According to r²SCAN, the (110) surface of chalcopyrite CuAlS2 (I-42d) (remark: on (110), next to Al and S) has a r2SCAN H2(g) dissociative chemisorption barrier of 0.82 eV, a H2 dissociation barrier relative to the adsorbed molecule at the r2SCAN level of 0.89 eV, a r2SCAN transition-state energy for H2 dissociation of 0.82 eV and an energy of dissociatively adsorbed H2 with adjacent fragments, using the r²SCAN functional of -0.14 eV.
According to r²SCAN, a (100)-oriented surface of Sr3VO4N (P2_1/c, #14) (remark: on (100), with the saddle 0.03 eV below the gas) has a r2SCAN H2(g) dissociative chemisorption barrier of 0 eV.
At the r²SCAN level, a (001)-oriented surface of GaAl4Cr2V5O18 (P-1, #2) (remark: on (001), nearest to Ga and O) shows a r2SCAN H2(g) dissociative chemisorption barrier of 0.28 eV, a H2 dissociation barrier relative to the adsorbed molecule at the r2SCAN level of 0.58 eV and a r2SCAN transition-state energy for H2 dissociation of 0.28 eV.
At the r²SCAN level, the (01-12) surface of delafossite AgRhO2 (R-3m) (remark: on (01−12), with the saddle 0.13 eV below the gas) shows a r2SCAN H2(g) dissociative chemisorption barrier of 0 eV.